{"compound": "bare alpha-Al₂O₃ (0001)", "system": "surface Al atom (bonded to 3 O, and to C of the adsorbate; 0.4 Å above the adsorbate-free surface's top heavy atom) beside intact adsorbed GaMe3, areal coverage of 0.73 per square nanometer", "method": "r2SCAN on r2SCAN+rVV10 geometries", "remark": "at best metastable, as a reacted form is lower", "Bader charge of Al (ground state) [e]": 2.46, "Bader charge of Al (with the core hole, counting its charge) [e]": 2.85}
{"compound": "w-AlN", "system": "complex of an O-for-N substitution and a Si-for-Al substitution, q = 0", "method": "r2SCAN", "Bader charge of Al (mean over 2 atoms 5.2 Å from the defect's centre) [e]": 2.40}